{"compound": "Au6Ag2Zn3", "space_group": "C2/m", "system": "(100) surface, 4.6 Å film", "method": "r2SCAN+SOC", "density of states within about 0.2 eV of the Fermi energy [states/eV per atom]": 0.269}
{"compound": "NbCoTe2", "space_group": "P3m1", "system": "two-dimensional crystal, 1 monolayer", "method": "HSE06+D3(BJ)", "calculated Eg [eV]": 1.0}
{"compound": "AgIn4", "space_group": "I4/m", "system": "(100) face, 6.9 Å thick film", "method": "HISS", "remark": "doubtful", "density of states within about 0.2 eV of the Fermi energy [states/eV per atom]": 0.391}
{"compound": "Ga3PAsSb", "space_group": "Pm", "system": "Ga-site Si (site 6 of 6), substituted fraction x = 1/12", "method": "PBEsol", "remark": "doubtful", "substitution energy E_sub [eV]": 1.1}
{"compound": "Mg3MnO4", "space_group": "Cmmm", "system": "neutral Mg vacancy (site 2 of 2), 32-atom cell, from the pure elements", "method": "WC", "remark": "doubtful: it includes the strain energy of another functional's geometry", "energy of formation [eV]": 3.6}
{"compound": "AgSO4", "space_group": "P-1", "system": "neutral O vacancy defect (site 4 of 4), 36-atom host supercell", "method": "HSE06", "density of states within about 0.4 eV of the Fermi energy [states/eV per atom]": 0.212}
{"compound": "Hf2PtGe2", "space_group": "C2/m", "system": "(010) face, 6.1 Å thick film", "method": "PBEsol", "E_surf [J m⁻²]": 2.0}
{"compound": "NbRh7", "space_group": "Fm-3m", "method": "r2SCAN", "a-axis length [Å]": 7.670}
{"compound": "Zn2GaNO2", "space_group": "Cmc2_1", "method": "r2SCAN", "average electron effective mass [m0]": 0.18}
{"compound": "TaMoCuAl8", "space_group": "Cm", "system": "neutral Al vacancy defect (next to 8 Al, 2 Cu and 2 Ta), 33-atom host supercell", "method": "PBEsol", "density of states within about 0.4 eV of the Fermi energy [states/eV per atom]": 0.335}
{"compound": "HfU3N4", "space_group": "Pm-3m", "method": "LDA", "energy of mixing ΔE_mix (reference states: UN and HfN, both in space group Fm-3m) [meV/atom]": -6.559, "polycrystalline Poisson's ratio ν (Hill average)": 0.321, "longitudinal wave velocity of the polycrystalline aggregate [km/s]": 5.204, "aggregate shear-wave velocity VS [km/s]": 2.670, "Debye temperature from elastic constants [K]": 378.3}
{"compound": "YAgCu", "space_group": "I4mm", "method": "PBEsol", "stiffness matrix element C13 [GPa]": 78.89, "stiffness matrix element C33 [GPa]": 135.3, "stiffness matrix element C44 [GPa]": 33.10, "polycrystalline Poisson's ratio ν (Hill average)": 0.343, "longitudinal wave velocity of the polycrystalline aggregate [km/s]": 4.144, "aggregate shear-wave velocity VS [km/s]": 2.026}
{"compound": "Y3Ni2Zn", "space_group": "P4/mmm", "system": "neutral Ni vacancy defect, 24-atom host supercell", "method": "r2SCAN", "density of states within about 0.4 eV of the Fermi energy [states/eV per atom]": 0.695}
{"compound": "InAsO4", "space_group": "I4_1/amd", "system": "(110) face, 9.7 Å thick film", "method": "LDA", "E_vac − E_VBM [eV]": 8.1}
{"compound": "In4NAs3", "space_group": "Amm2", "system": "As-site P (site 1 of 2), substituted fraction x = 1/12", "method": "r2SCAN", "a-axis length [Å]": 4.101, "lattice parameter b [Å]": 8.266, "c-axis length [Å]": 11.64, "doped-site bond distance d_avg, averaged over the 4 nearest neighbours [Å]": 2.558, "atomic volume change ΔΩ/Ω0 [%]": -0.667}
{"compound": "Ba2CdSe3", "space_group": "Pnma", "method": "LDA", "calculated maximum gap around the Fermi energy [eV]": 1.482, "calculated energy gap between occupied and unoccupied states [eV]": 1.482}